DFT results

With r2SCAN+rVV10, we obtain for W2GeSi3 [I41md] (remark: doubtful: it includes the strain energy of another functional's geometry) a heat of formation of -0.21 eV per atom.
Calculations on cubic GaCr3P [#221] with SevenNet-0 (machine-learned potential) yield a heat of formation of 0.17 eV per atom.
With PBE, we obtain for BaPbSO6 [F-43m] a heat of formation of -1.08 eV per atom.
With PBEsol, we obtain for orthorhombic GaIn3P3Sb [#25] a heat of formation of -0.16 eV per atom.
Calculations on TaSnSe4 [P-6m2] with rev-vdW-DF2 yield a heat of formation of -0.39 eV per atom.
With LDA, we obtain for trigonal NiCo2 [#164] a heat of formation of 0.00 eV per atom.
With PBE, we obtain for cubic InNi2Sb [#225] a heat of formation of 0.14 eV per atom.
With r2SCAN, we obtain for hexagonal ThCs2F6 [#189] a heat of formation of -3.87 eV per atom.
With PBE, we obtain for elpasolite LaLiCs2Cl6 a heat of formation of -2.18 eV per atom.
Calculations on orthorhombic IrMn2C2 [#63] with PBE yield a heat of formation of 0.33 eV per atom.
With PBEsol+D3, we obtain for orthorhombic Zn2SnCdO4 [#44] a heat of formation of -1.08 eV per atom.
Calculations on orthorhombic PbSnGe2 [#25] with PBEsol yield a heat of formation of 0.22 eV per atom.
With rev-vdW-DF2, we obtain for trigonal CuGeSb2S5 [#156] a heat of formation of -0.30 eV per atom.
Calculations on SrMn2Sb2O8 [R-3] with PBE+U yield a heat of formation of -2.04 eV per atom.
Calculations on monoclinic Hf2TaN3 [#8] with MACE-MPA-0 (machine-learned potential) yield a heat of formation of -1.28 eV per atom.
With MACE-MPA-0 (machine-learned potential), we obtain for InAlO3 [I4/mcm] a heat of formation of -2.25 eV per atom.